Calculated properties

At the DFT (PBEsol) level, RuFeP2 [P21/m] shows a lattice constant a of 5.313 Å, a lattice constant b of 3.049 Å, a lattice constant c of 5.954 Å, a density of 7.539 g/cm³, a mean distance to the nearest neighbour of 2.261 Å and a β of the conventional cell of 91.11 °.